Calculated properties

Formula & Space group & Theory & CIE L* & CIELAB a* (+ red, − green) & CIELAB b* & CIELAB chroma C* \\
\hline
TaZn$_2$In & P4/mmm & DFT-r2SCAN & 76 & -5 & 2 & 5 \\
Sc$_2$Mg$_2$Cu$_3$ & R-3m & DFT-r2SCAN & 77 & 1 & 10 & 10 \\
Ti3Mo3B4 & Amm2 & DFT-r2SCAN & 79 & 0.00 & 3 & 3 \\
Zr2RhGe & Pmc21 & DFT-r2SCAN & 79 & -1 & 4 & 4 \\
AcRhSbO & P4/nmm & DFT-r2SCAN & 69 & 2 & 11 & 11 \\
SrCa$_2$Mg$_9$ & R-3m & DFT-r2SCAN & 88 & 0.00 & 0.00 & 0.00 \\
MgRh$_3$ & Imm2 & DFT-r2SCAN & 87 & -1 & 1 & 1 \\
Cu$_3$Si & P6$_3$/mmc & DFT-r2SCAN & 77 & -7 & -4 & 8 \\